Simulation summary

## oxygen-vacancy–nitrogen complex near the interface of an amorphous Al2O3 film on amorphous InGa3Zn2O8, a-InGa3Zn2O8 side of interface 1, d = 0.3 Å
HISS results
remark: one site in one model; shallow levels aren't counted; the passivant doesn't stay bonded at the defect; a nearby site is lower; a lower state of another sort isn't counted; includes a wider rearrangement of the stack; a more oxidized form may be more stable; its depth differs with its charge
stable charge with the Fermi level at the VBM of amorphous InGa3Zn2O8: 5 e

## Zn replacing Hf near the interface of an amorphous HfO2 layer on amorphous InGa3Zn2O8, at a depth of 1.0 Å in amorphous HfO2 from interface 1, 5-fold coordinated by O
DFT-r2SCAN results
remark: one site in one model; shallow levels aren't counted
stable charge with the Fermi level at the VBM of amorphous InGa3Zn2O8: 0.00 e
stable charge with the Fermi level at the CBM of amorphous InGa3Zn2O8: -2 e